Computed values

When cubic TmTl<sub>7</sub> [Fm-3m] is calculated with r²SCAN (remark: 4f levels left out), the computed band gap is 0.00 eV.
We ran r²SCAN on Fe6Zn2C [P4/mmm] and found that its V/N is 11.5 Å³ per atom.
When orthorhombic TaRhGe [Pnma] is calculated with G0W0@HSE06 with spin-orbit coupling, the E<sub>inv</sub> (G0W0, negative for inverted bands) is -0.35 eV and the class margin from G₀W₀ quasiparticle energies is 0.18 eV.
When monoclinic LaSiTe<sub>3</sub> [P2<sub>1</sub>/c] is calculated with HSE, the computed min. direct gap is 2.31 eV and the computed E<sub>g</sub>^SOC is 1.85 eV.
We ran anisotropic Eliashberg theory in r2SCAN on rhombohedral Sc<sub>2</sub>AsSe [R-3m] and found that its r2SCAN superconducting critical temperature from the anisotropic Eliashberg equations is 0.0 K.
We ran r²SCAN on the (10-11) facet of hexagonal Fe<sub>6</sub>Ge<sub>2</sub>Si [P-62m] and found that its work function is 4.28 eV.
We ran Boltzmann equation in r2SCAN on cubic La<sub>3</sub>GdO [Pm-3m] and found that its relative coherence contribution to the lattice thermal conductivity at room temperature (BTE, r2SCAN) is 1.63 % and its mean relative spectral width of the phonon modes at room temperature from Boltzmann transport theory at the r²SCAN level is 1.20 %.
We ran Boltzmann equation in r2SCAN, with Ge's mass set to 118.7 on orthorhombic MgGe<sub>2</sub>O<sub>5</sub> [Cmcm] (temperature: 300, grain: 20, mass of: Ge, mass: 118.7) and found that its average lattice thermal conductivity at room temperature for a grain size of 20 nm (BTE, r2SCAN, atomic mass of one element modified) is 2.60 W m⁻¹ K⁻¹.